Computed values

With DFT-r2SCAN, we obtain for L12 Pt3Mg a net magnetization of 0.0 μB/atom.
With r²SCAN+rVV10, we obtain for Mg2RbAsI2 (No. 115) a net magnetization of 0.0 μB/atom.
Calculations on Be2BPN4 (No. 7) with DFT-r2SCAN yield a net magnetization of 0.0 μB/atom.
Calculations on CuBS2 (No. 122) with HSE06+D3 yield a net magnetization of 0.0 μB/atom.
Calculations on Al2Ni4Sr2NaSi2 (No. 123) with DFT-r2SCAN yield a net magnetization of 0.0 μB/atom.
With DFT-r2SCAN, we obtain for Sc3B4Br (R-3m) a net magnetization of 0.0 μB/atom.
With r²SCAN+U, we obtain for CuLiO2 (No. 141) a net magnetization of 0.0 μB/atom.
Calculations on palmierite-type barium orthovanadate with DFT-r2SCAN yield a net magnetization of 0.0 μB/atom.
With DFT-r2SCAN, we obtain for Ta2Ba4S9 (No. 15) a net magnetization of 0.0 μB/atom.
With DFT (LDA), we obtain for OsLa4 (No. 141) a net magnetization of 0.0 μB/atom.
Calculations on Sr20O35As8 (No. 1) with HSEsol yield a net magnetization of 0.0 μB/atom.
With DFT-r2SCAN, we obtain for Nb6Sc5MgO24 (No. 2) a net magnetization of 0.0 μB/atom.
With DFT-r2SCAN, we obtain for Zn5InGaO8 (P2/m) a net magnetization of 0.0 μB/atom.
With r²SCAN+U, we obtain for Mn8Ca7SbTe8O48 (No. 1) (remark: the magnetic order is undecided) a net magnetization of 0.0 μB/atom.
With DFT-r2SCAN, we obtain for Sc2AsP (Fd-3m) a net magnetization of 0.0 μB/atom.
Calculations on Hf2ZrSe6 (P-3m1) with r²SCAN+D4 yield a net magnetization of 0.0 μB/atom.
Calculations on In4P6O21 (No. 5) with DFT-r2SCAN yield a net magnetization of 0.0 μB/atom.
With DFT-r2SCAN, we obtain for Ba2SrTa2O5N2 (I4/mmm) a net magnetization of 0.0 μB/atom.
Calculations on RbTi2N3 (Cmc21) with r²SCANh yield a net magnetization of 0.0 μB/atom.
With r²SCAN+D4, we obtain for VSbO4 (P21/m) a net magnetization of 0.0 μB/atom.
Calculations on Al2HgS4 (No. 82) with r²SCAN+rVV10 yield a net magnetization of 0.0 μB/atom.
With r²SCAN+rVV10, we obtain for GaCuAgBS4 (No. 17) a net magnetization of 0.0 μB/atom.
Calculations on Ho6ScSe8 (Fm-3m) with DFT-r2SCAN (remark: 4f moments left out) yield a net magnetization of 0.0 μB/atom.
With r²SCAN+rVV10, we obtain for Hg2AgYCa2O6 (No. 11) a net magnetization of 0.0 μB/atom.
With r²SCAN+U, we obtain for Ti14Sr17O45 (No. 25) a net magnetization of 0.0 μB/atom.
With HSE06+D3, we obtain for MoSbAsTe2 (P3m1) a net magnetization of 0.0 μB/atom.
With DFT-HSE06, we obtain for TiTl2O5 (No. 55) a net magnetization of 0.0 μB/atom.
With DFT-r2SCAN, we obtain for Mg4Ir7Ge6 (Im-3m) a net magnetization of 0.0 μB/atom.
With DFT-HSE06, we obtain for MgTa2O6 (P-31m) a net magnetization of 0.0 μB/atom.
With DFT-r2SCAN, we obtain for WNbZrHf2C5 (No. 160) a net magnetization of 0.0 μB/atom.
Calculations on Li6Hf2TiN6 (P31m) with DFT-r2SCAN yield a net magnetization of 0.0 μB/atom.
Calculations on Mg3BaSb3 (No. 194) with DFT-r2SCAN yield a net magnetization of 0.0 μB/atom.